DFT results

Q: What does DFT (LDA) give for PtCo3 (Pm-3m)?
A: The elastic stiffness constant C12 is 210.7 GPa, the elastic stiffness constant C44 is 183.2 GPa, the largest local magnetic moment (spin contribution) is 1.648 μB, the ν_VRH is 0.290, the speed of sound (longitudinal, polycrystalline) is 5.621 km/s and the speed of sound (shear waves, polycrystal) is 3.058 km/s.